Calculated properties

Crystal; System; Functional; Remark; Ea for domain-wall motion past the defect (overall, easy direction) [eV]; Ea for domain-wall motion past the defect (overall, hard direction) [eV]
a vacancy of O at the 180° domain wall on (100) in polar orthorhombic (Pca21) Hf0.5Zr0.5O2; with the tetragonal pattern kept and the polar layers in register, cations ordered in planes that alternate along c, charge +2, defect at (0.25, 0.25, 0.25) of the non-polar parent's cell, 4-fold O site, one defect per 51 Å² of wall, wall moving with oxygen staying in its cation tetrahedron; LDA on r2SCAN+rVV10 geometries; "not checked against measurements; the periodic cell distorts the wall's potential step; the wall slides freely from some places; the fixed cell favours places midway through a step; depends on the cell's width; uncorrected for its images' field, which can attract the wall"; 0.783; 0.853